First-principles data

Within r2SCAN meta-GGA, 27R-SiC is found to have a n_o of 2.561 and a n_c of 2.607. Measurements on SiC (phase not stated) find a refractive index of 2.68 (at 496 nm, in the basal plane). Measurements on SiC (α, P63mc) find a refractive index of 2.596 (along c, n_infinity, electronic long-wavelength limit). Within r2SCAN meta-GGA, Mg2ZnSeS2 (Cmc21) is found to have a refractive index for polarisation parallel to the b-axis of 2.101 and a n_c of 2.132.